Simulation summary

transition-state theory on optB88-vdW//r2SCAN+rVV10 (no better than guessing on published processes) gives the initial uptake of tricarbonyl(trimethylenemethane)ruthenium after the inhibitor butanal (100 Pa; a layer with a one-molecule gap in each cell wherever it stays) on clean (100) face of TiN versus amorphous Si<sub>3</sub>N<sub>4</sub> carrying 4.3 NH<sub>2</sub> and 4.3 NH groups per square nanometer (P<sub>prec</sub> = 10 Pa) (remark: r2SCAN+rVV10 missed its lab check on sticking probabilities; first steps on ideal surfaces, not a film's selectivity; one patch of a glass that a learned potential made; the limits are for a further step that takes 1 s or no time; the slab has a lower form; this approach missed its lab check on selectivity; uptake on TiN(100) is rough) a lower limit of log10(uptake rate on TiN(100) / uptake rate on Si<sub>3</sub>N<sub>4</sub>) at 150 °C of -19.0, a lower limit of log10(uptake rate on TiN(100) / uptake rate on Si<sub>3</sub>N<sub>4</sub>) at 250 °C of -15.7, a lower limit of log10(uptake rate on TiN(100) / uptake rate on Si<sub>3</sub>N<sub>4</sub>) at 350 °C of -13.5, a log10 of the TiN(100)/Si<sub>3</sub>N<sub>4</sub> uptake rate ratio, upper limit, at 150 °C of -14.1, a log10 of the TiN(100)/Si<sub>3</sub>N<sub>4</sub> uptake rate ratio, upper limit, at 250 °C of -10.3 and a log10 of the TiN(100)/Si<sub>3</sub>N<sub>4</sub> uptake rate ratio, upper limit, at 350 °C of -9.0.
transition-state theory with Eckart tunneling on PBE0-D3(BJ)//ωB97X-D3(BJ) predicts that the gas-phase protolysis Ir(EtCp)(cod) + CH3OH → Ir(CH3O)(cod) + EtCpH (EtCpH: 1-ethylcyclopentadiene, cod: 1,5-cyclooctadiene) (remark: the same calculation in ωB97M-V missed its lab check on rates; in ωB97M-V at 300 °C it's limited by the products' separation, so only an upper bound; part of the path wasn't followed, so the barrier may be higher) has a log10 k at 100 °C (high-pressure limit, k in cm³ molecule⁻¹ s⁻¹) of -34.3, a log10 k at 200 °C (high-pressure limit, k in cm³ molecule⁻¹ s⁻¹) of -28.6, a log10 k at 300 °C (high-pressure limit, k in cm³ molecule⁻¹ s⁻¹) of -25.0 and a log10 k at 400 °C (high-pressure limit, k in cm³ molecule⁻¹ s⁻¹) of -23.0.